First-principles data

crystal  space group  case  expt.  method  remark  result
Cu2ZnSiSe4  Pmn21  Bi substituting for Se (site 3 of 3), 1 in 16  undoped Cu2ZnSiSe4 (wurtz-stannite, Pmn21): band gap = 2.2 eV (300 K, indirect)  HSE06  doubtful  computed largest energy gap near the Fermi level 0.795 eV
zinc monoxide (ZnO)  I4/m  (110) surface, 11.6 Å slab  ZnO (P63mc): ionisation energy = 7.92 eV  WC  -  ionization potential (IP) 5.85 eV
CaMgSn2O6  R3  -  -  PBEsol  -  cell volume per atom 12.3 A^3/atom
Ti2MoRu  P4/mmm  -  -  v2-sregTM  -  average DOS within approximately ±0.4 eV of the Fermi level 0.874 states/eV per atom
In4SbP3  P-43m  -  -  PBEsol  -  E_form -0.13 eV atom⁻¹
In3Al2N4As  R3m  (11-20) surface, 3.5 Å film  -  r2SCAN+SOC  -  ionization potential (IP) 5.66 eV
MoFe2Pt3  P4/mmm  -  -  r²SCAN  -  total magnetic moment per atom 1.19 μB/atom
Sr2CuO3  Immm  -  -  vdW-DF3-opt1  -  average DOS within approximately ±0.4 eV of the Fermi level 0.127 states/eV per atom
zincblende beryllium monoxide  -  -  -  r²SCAN  -  lattice constant a 3.796 angstrom
Y5RuIr4  P4/mmm  (101) surface, 13.3 Å film  -  GAM  doubtful  average DOS within approximately ±0.2 eV of the Fermi level 0.526 states/eV per atom
Ta4PdIr11  Ama2  pair in the far arrangement  -  mBEEF  -  average DOS within approximately ±0.4 eV of the Fermi level 0.386 states/eV per atom
Sn2HgO2Cl2  C2/m  -  -  PBEsol  -  bulk modulus B 26 GPa
Ba2ZnBiSb  Cmc21  -  -  PBEsol  -  energy relative to the composition-weighted average of Ba2ZnBi2 and Ba2ZnSb2 in their Cmc21 forms -0.526 meV per atom
orthorhombic magnesium germanium nitride  -  point defect Mn(Ge), 1 of 8 replaced  -  r²SCAN  -  substitution energy E_sub 1.08 eV
TaNbRu6  I4/mmm  point defect V(Nb)^{×}, pure-element reservoirs, 32-atom supercell  -  MS0  doubtful: it includes the strain energy of another functional's geometry  formation energy E_f 4.95 eV
LaCu4Ga6  P-6m2  -  -  r2SCAN-L  -  average DOS within approximately ±0.4 eV of the Fermi level 0.324 states/eV per atom